Computed values

orthorhombic Al$_{4}$Cu$_{4}$InSc$_{4}$Sn$_{3}$ (space group Immm, no. 71) was studied in PBEsol, where its atomic volume equals 17 Å^3/atom. Within SevenNet-l3i5 (machine-learned potential), Ni2AlB2 (space group P2/m) is found to have an atomic volume of 10 Å^3/atom. tetragonal YZn$_{2}$Zr (space group P4/mmm, no. 123) was studied in r2SCAN+SOC, where its atomic volume equals 20 Å^3/atom. cubic BaCrNbO$_{6}$Sr (space group F$\bar{4}$3m, no. 216) was studied in rSCAN (remark: not the ground state), where its atomic volume equals 13 Å^3/atom. monoclinic Ac$_{4}$AgCu$_{3}$O$_{4}$S$_{3}$Se (space group Cm, no. 8) was studied in HSE06, where its atomic volume equals 19 Å^3/atom. Within HSE06, monoclinic BTi$_{2}$ (space group C2/m, no. 12) is found to have an atomic volume of 13 Å^3/atom. Hf8Ti4OsRu3 (space group I4/mmm) was studied in BEEF-vdW, where its atomic volume equals 19 Å^3/atom. rhombohedral FeK$_{2}$O$_{6}$Ru (space group R3m, no. 160) was studied in PBEsol, where its atomic volume equals 13 Å^3/atom. Within LDA, GeAsF5 (space group P1) is found to have an atomic volume of 13 Å^3/atom. Ga3Al2N2Sb3 (space group Cm) was studied in r2SCAN, where its atomic volume equals 20 Å^3/atom. orthorhombic CsHfTe$_{5}$U (space group Pmma, no. 51) was studied in PBEsol, where its atomic volume equals 33 Å^3/atom. Within PBEsol, rhombohedral CuPd$_{2}$Sn$_{4}$ (space group R$\bar{3}$m, no. 166) is found to have an atomic volume of 20 Å^3/atom.